DFT results

Crystal & Space group & Theory & Result \\
\hline
Ti3Pd3GeSi2 & P-62m & PET-OMat-S (machine-learned potential) & bulk modulus 155 GPa \\
zirconium ruthenium nickel silicide (ZrRuNiSi$_{2}$) & I-4m2 & PBEsol & average volume per atom 14.3 A^3/atom \\